Simulation summary

We ran optB88-vdW//rev-vdW-DF2 on AlCl(ads) on Ru(0001) (1.02 nm² cell) (remark: not checked against measurements; the surface itself rearranges) and found that its mean adsorption energy per adsorbate (negative if bound) (12.8 per nm²) is -2.55 eV. When an adlayer of atomic Zn on Ir(111) (1.03 nm² cell) is calculated with rev-vdW-DF2 (remark: not checked against measurements; lies above a mixture of thinner and denser layers in rev-vdW-DF2), the mean adsorption energy per adsorbate (negative if bound) (3.9 per nm²) is -1.77 eV, the mean adsorption energy per adsorbate (negative if bound) (5.8 per nm²) is -1.82 eV, the mean adsorption energy per adsorbate (negative if bound) (7.8 per nm²) is -1.82 eV, the mean adsorption energy per adsorbate (negative if bound) (9.7 per nm²) is -1.86 eV, the mean adsorption energy per adsorbate (negative if bound) (11.6 per nm²) is -1.86 eV and the mean adsorption energy per adsorbate (negative if bound) (13.6 per nm²) is -1.90 eV. We ran rev-vdW-DF2 on an adlayer of cod on Rh(111) (1.01 nm² cell, cod: 1,5-cyclooctadiene) (remark: not checked against measurements) and found that its mean adsorption energy per adsorbate (negative if bound) (1.0 per nm²) is -2.06 eV, its mean adsorption energy per adsorbate (negative if bound) (2.0 per nm²) is -1.73 eV and its mean adsorption energy per adsorbate (negative if bound) (3.0 per nm²) is -1.62 eV. We ran r2SCAN+rVV10//rev-vdW-DF2 on AlF(ads) on Mo(111) (1.2 nm² cell) (remark: not checked against measurements) and found that its mean adsorption energy per adsorbate (negative if bound) (0.8 per nm²) is -3.73 eV, its mean adsorption energy per adsorbate (negative if bound) (3.3 per nm²) is -3.76 eV, its mean adsorption energy per adsorbate (negative if bound) (5.8 per nm²) is -3.67 eV, its mean adsorption energy per adsorbate (negative if bound) (7.5 per nm²) is -3.62 eV, its mean adsorption energy per adsorbate (negative if bound) (9.2 per nm²) is -3.57 eV and its mean adsorption energy per adsorbate (negative if bound) (11.6 per nm²) is -3.55 eV.